First-principles data

PBEsol gives a neutral Te self-interstitial in Ge2 La5 Te1 in Fmmm (supercell of 32 atoms) a largest shift of a host atom of 1.159 Å.

r²SCAN+rVV10 gives substitutional Co on the Cu site in Ca1 Cu1 Sn1 in P4/nmm (1 in every 8 substituted) a density of states within about 0.4 eV of the Fermi level of 0.445 states/eV per atom, a spin polarisation near the Fermi level of -0.01 %, a net spin moment of the cell of 2.146 μB and a largest spin moment on one atom of 1.853 μB.